ωB97M-V/SMD//B3LYP-D4 predicts that the aqueous OH⁻ cleavage transition state of the Zn-S bond in the Zn(OH)(H2O)2-SH cluster model of ZnS (3 further explicit waters, etchant at 1 mol/L, hydrolysis; at this point: Zn-O forms and Zn-S breaks) has a Zn-S Wiberg bond order (bond to the leaving group) of 0.07, an intrinsic atomic orbital charge on the central Zn of 1.52 e, an intrinsic atomic orbital charge on the leaving S of -0.83 e and a Zn-O Wiberg bond order (forming bond) of 0.09.